{"formula": "Ti5Si3 (pentatitanium trisilicide)", "sg": "P63/mcm, #193", "case": "K on the Ti site, lowest-energy inequivalent site", "xc": "DFT-r2SCAN", "magnetic moment of K [μB]": 0, "relaxation volume [Å³]": 15.1, "shortest K-Si distance [Å]": 2.73, "shortest K-Ti distance [Å]": 2.97}